Simulation summary

* gaseous NbF4(OtBu), name: (tert-butoxo)tetrafluoroniobium: binary-encounter-Bethe (BEB) theory on Hartree-Fock orbitals with an ωB97M-V threshold (remark: not checked against measurements) peak electron-impact total ionization cross section (TICS) 17.5 Å², electron energy E_max at peak ionization cross section 99 eV
* glassy InGaZnO4, reaction In-O + NH3 → In-NH2 + H-O of one molecule with one In-O bond, one 2.12 Å bond, chosen for its low-lying saddle point, between the attacked In (bonded to 6 O) and the leaving O (bonded to 1 Zn and 2 In, at 116° and 138° to the bond): r2SCAN on r2SCAN+rVV10 geometries (remark: the same calculation in r2SCAN+rVV10 missed its lab check on reaction energies; a learned potential made the glass; other bonds change too; the search is unsure in glasses with a metal) product-state energy with the free molecule plus empty glass as the zero of energy (negative = more stable) 0.72 eV
* [VO(H3SiO4)2(H2O)3]+ in aqueous media, distorted octahedral, singlet, ligand bound by 2 O, protonated at O ×6; ligand, in any protonation state: silicate: B3LYP-D4/C-PCM with no outer waters O–H distance for the bond involving the most positive hydrogen atom 0.973 angstrom, zero-point energy correction 463.2 kJ mol⁻¹, CN of V 6
* interstitial O atom in the vicinity of the a-SiO2/a-InGaZnO4 interface, in a-InGaZnO4, 5.7 Å from interface 1, bonded to 1 In, 1 O and 1 Zn for q = +2, to 2 Ga, 1 In and 1 Zn for q = -2: DFT-HSE06 (remark: one site in one model; the defect moves or rebonds away from this site; not converged with the cell's size; an unsure charge correction; its depth differs with its charge; this method missed its lab check; includes rebonding) configuration coordinate displacement ΔQ for the +2/0 transition 23.4 amu^½ Å
* wurtzite AlN alloyed with In and Gd at 8.33% and 8.33% of the cation sites, respectively, fully relaxed, one Al40In4Gd4N48 SQS, lowest unconstrained polarization switching pathway found for 48 f.u.: r2SCAN+rVV10 (remark: 4f levels left out) V_TS per cation 23.08 Å³, lattice parameter ratio c/a of the transition-state structure 1.612, calculated E_gap (at the transition state) 3.2 eV
* the reaction H2* + F* → HF* + H* on Al/Ru-terminated RuAl(110): rev-vdW-DF2 (remark: this method missed its lab check; DFT didn't follow the whole path; the saddle is mainly another motion than the bond's breaking) E_TS − E_IS, with the reactants adsorbed separately as the initial state 1.01 eV
* amorphous In-Ga-O with In:Ga = 2:1, In atom (bonded to 6 O at 2.12 to 2.32 Å), defect-free, melt-quenched sample 7: HSE06 on r2SCAN geometries (remark: such values missed their lab check, which had only other elements; a learned potential made the glass; the sign means little, as η is near 1) C_Q (e²qQ/h) of ¹¹⁵In -199 MHz
* CoSi2 in Fm-3m, cubic, cleavage fracture on a (111) plane decorated with S_Si substitutional defects, C1 fluorite type, S density 2.05 nm⁻² (1/4 planar primitive cells), cell kept neutral, split between atomic planes 1.53 Å apart, Si as the outermost layer on each side, S ending up on the relaxed post-cleavage surface: DFT-r2SCAN work function (of the face with S) 5.0 eV
* YAG (Y3Al5O12) in Ia-3d, Fe on Y's site: DD-RSH-CAM (remark: less sure for a partly filled d or f shell; the host's gap may be too wide; this method missed its lab check) trap level E_t − E_v (1+/0) 2.02 eV, trap depth E_c − E_t (1+/0) 6.06 eV, trap level E_t − E_v (0/1-) 4.52 eV, trap depth E_c − E_t (0/1-) 3.56 eV
* amorphous In-Ga-O with In:Ga = 3:1, In atom (bonded to 7 O; to 6 O without the defect; 3.79 Å from the defect) at an O vacancy holding one H (charge -1; as H on metal; the missing O was bonded to 2 In and 2 Ga; nearest metals Ga at 1.8 Å, In at 2.3 Å, In at 2.6 Å, Ga at 3.4 Å and Ga at 3.5 Å): HSE06 on r2SCAN geometries (remark: such values missed their lab check, which had only other elements; a learned potential made the glass; the structure isn't a minimum in HSE06; it may ionize in a larger cell; metals trap two of the electrons, and in HSE06 such forms are almost never as stable as charge +1; includes a lasting rearrangement of the glass) C_Q (e²qQ/h) of ¹¹⁵In -317 MHz
* elementary step Si3H8* → SiH3SiHSiH3* + H* on the Si-terminated (111) surface of NiSi2 at a preadsorbed Si coverage of 15.6 nm⁻², simulation cell of 1.15 nm² in the surface plane: rev-vdW-DF2 (remark: this method missed its lab check on clean surfaces' barriers; it binds differently on the clean surface) ΔΔE_TS (covered − clean, each vs. gas phase) 0.24 eV
* amorphous SiO2 surface carrying 4.1 × 10¹⁴ OH/cm², band of the Si-O stretch of OH bonded to Si (the higher in wavenumber of 2 such; one mode per cell) at the reacting site before the step O-H* + O-HfBr3* → (O)2HfBr2* + HBr (earlier: HfBr4 binds at O-H and loses Br as HBr), lateral cell size 1.5 nm²: DFT-PBEsol (remark: such values missed their lab check in r2SCAN+rVV10; one small patch, and a learned potential made the glass) harmonic vibrational wavenumber ν̃ 1040 cm-1